{"formula": "diamond-cubic Ge", "sg": "Fd-3m", "case": "P on Ge's site next to Sb on Ge's site, net spin 1 μB at charge +1 and 0 μB at charge 0", "xc": "DD-r²SCAN", "remark": "one charge is never the lowest (negative U); it has rearranged away from the named sites; the pair isn't bound at some charges; one vibration describes it poorly; from an extrapolated curve; such values missed their lab check", "Huang–Rhys factor on the q = +1 potential energy surface, starting from the q = 0 structure": 43, "Huang–Rhys factor on the q = 0 potential energy surface, starting from the q = +1 structure": 22}
{"formula": "ZnO", "case": "In-vacancy pair (In_Zn–v_O), μ_tot(q = +3) = 0 μB, μ_tot(q = +2) = 1 μB, q = +2 in a metastable atomic configuration", "xc": "r2SCAN", "remark": "one charge is never the lowest (negative U); the pair isn't bound at some charges; one vibration describes it poorly; one charge would lose its carrier to a band; such values missed their lab check", "Huang–Rhys factor on the q = +3 potential energy surface, starting from the q = +2 structure": 50, "effective phonon energy ħΩ in charge state +3, along the +3/+2 configuration coordinate [meV]": 17, "effective phonon energy ħΩ in charge state +2, along the +3/+2 configuration coordinate [meV]": 13}
{"formula": "alpha-quartz SiO2", "sg": "P3221", "case": "P on Si's site next to interstitial H, net spin 1 μB at charge +1 and 0 μB at charge 0, in a metastable form at charge 0", "xc": "DD-r²SCAN", "remark": "it has rearranged away from the named sites; one charge is never the lowest (negative U); one vibration describes it poorly; such values missed their lab check", "Huang–Rhys factor on the q = +1 potential energy surface, starting from the q = 0 structure": 24, "effective phonon energy ħΩ in charge state +1, along the +1/0 configuration coordinate [meV]": 75, "Huang–Rhys factor on the q = 0 potential energy surface, starting from the q = +1 structure": 26, "effective phonon energy ħΩ in charge state 0, along the +1/0 configuration coordinate [meV]": 78, "emission FWHM at 0 K for electron capture in charge state +1 [eV]": 0.65, "PL FWHM (0 K, hole capture, initial charge 0) [eV]": 0.62}
{"formula": "GaP", "case": "missing P atom, M_tot = 0 μ_B at q = +1, M_tot = 1 μ_B at q = 0", "xc": "r2SCAN", "remark": "one charge is never the lowest (negative U); one vibration describes it poorly; such values missed their lab check", "Huang–Rhys factor on the q = +1 potential energy surface, starting from the q = 0 structure": 41, "effective phonon energy ħΩ in charge state +1, along the +1/0 configuration coordinate [meV]": 10, "Huang–Rhys factor on the q = 0 potential energy surface, starting from the q = +1 structure": 39, "effective phonon energy ħΩ in charge state 0, along the +1/0 configuration coordinate [meV]": 10, "PL FWHM (0 K, hole capture, initial charge 0) [eV]": 0.14}
{"formula": "α-quartz GeO2", "sg": "P3121", "case": "vacancy of O, net spin 0 μB at charge +2 and 1 μB at charge +1", "xc": "HISS", "remark": "one charge is never the lowest (negative U); one vibration describes it poorly; an unsure charge correction; from an extrapolated curve; such values missed their lab check", "Huang–Rhys factor on the q = +1 potential energy surface, starting from the q = +2 structure": 210}
{"formula": "beta-Si3N4", "case": "C-C pair (C_Si–C_Si), μ_tot(q = -2) = 0 μB, μ_tot(q = -3) = 1 μB, q = -2 in a metastable atomic configuration", "xc": "HISS", "remark": "it has rearranged away from the named sites; one charge is never the lowest (negative U); one vibration describes it poorly; such values missed their lab check", "Huang–Rhys factor on the q = -2 potential energy surface, starting from the q = -3 structure": 22, "effective phonon energy ħΩ in charge state -2, along the -2/-3 configuration coordinate [meV]": 69, "Huang–Rhys factor on the q = -3 potential energy surface, starting from the q = -2 structure": 37, "effective phonon energy ħΩ in charge state -3, along the -2/-3 configuration coordinate [meV]": 61}
{"formula": "monoclinic HfO2", "sg": "P21/c, No. 14", "case": "Ni at an interstitial site, M_tot = 1 μ_B at q = +1, M_tot = 0 μ_B at q = 0", "xc": "HSE06", "remark": "a lower electronic state was found; one vibration describes it poorly; such values missed their lab check", "Huang–Rhys factor on the q = +1 potential energy surface, starting from the q = 0 structure": 76, "effective phonon energy ħΩ in charge state +1, along the +1/0 configuration coordinate [meV]": 20, "Huang–Rhys factor on the q = 0 potential energy surface, starting from the q = +1 structure": 80, "effective phonon energy ħΩ in charge state 0, along the +1/0 configuration coordinate [meV]": 23}
{"formula": "diamond cubic Si", "sg": "Fd-3m", "case": "C on Si's site next to interstitial Na, net spin 0 μB at charge +1 and 1 μB at charge 0", "xc": "r2SCAN", "remark": "a lower electronic state was found; one charge is never the lowest (negative U); the pair isn't bound at some charges; one vibration describes it poorly; such values missed their lab check", "Huang–Rhys factor on the q = +1 potential energy surface, starting from the q = 0 structure": 23, "effective phonon energy ħΩ in charge state +1, along the +1/0 configuration coordinate [meV]": 39, "effective phonon energy ħΩ in charge state 0, along the +1/0 configuration coordinate [meV]": 18}